Simulation summary

an estimate of Ce³⁺'s light (r2SCAN+U ΔSCF and a learned potential's force constants) predicts that Ba2SrCa2Si2N6 (C2/c) has a Ce(III) luminescence Stokes shift (est.) of 0.66 eV and a predicted full width at half maximum of each of the two Ce³⁺ emission sub-bands at 300 K of 336 meV. DFT (PBEsol) predicts that YNi2Zn3 (P6/mmm) has an incompressibility of 122 GPa.